According to r2SCAN, Zn2In2O5 in R3m has an electron Fröhlich coupling constant of 1.09, an e⁻ polaron binding energy of 60 meV, a polaron effective mass m*p (electron) of 0.24 m0, a valence-band Fröhlich constant of 4.55, an Eb (hole polaron) of 257 meV and an effective longitudinal optical phonon frequency of 54 meV.
At the r2SCAN+rVV10 level, Ba8Te4Se3S in R-3m (at 300 K) shows a lattice thermal conductivity κL of an individual 100 nm crystallite along the a axis of 2.4 W m-1 K-1, an intragrain lattice thermal conductivity along b for a grain size of 100 nm of 2.4 W m-1 K-1 and a κL along c in a single 100 nm grain of 2.9 W m-1 K-1.
According to HSE06 + spin-orbit coupling, Cs2Te5 in Cmcm has an intrinsic σ/τ along the a axis at 600 K of 0.0014 ×10¹⁸ per Ω m s, an intrinsic σ/τ along the a axis at 900 K of 0.029 ×10¹⁸ per Ω m s, an intrinsic electrical conductivity in the b direction divided by the relaxation time at 600 K of 0.0034 ×10¹⁸ per Ω m s, an intrinsic electrical conductivity in the b direction divided by the relaxation time at 900 K of 0.10 ×10¹⁸ per Ω m s, an undoped conductivity σ along lattice vector c divided by scattering time τ at 600 K of 0.0010 ×10¹⁸ per Ω m s and an undoped conductivity σ along lattice vector c divided by scattering time τ at 900 K of 0.025 ×10¹⁸ per Ω m s.
At the HSE06 + spin-orbit coupling level, electrons in MgZnTe2 in I-42d shows an absolute Seebeck coefficient S(T = 300 K) at doping level N = 1e+18 cm⁻³ of -258 uV/K, an absolute Seebeck coefficient S(T = 300 K) at doping level N = 1e+19 cm⁻³ of -96 uV/K and an absolute Seebeck coefficient S(T = 300 K) at doping level N = 1e+20 cm⁻³ of -34 uV/K.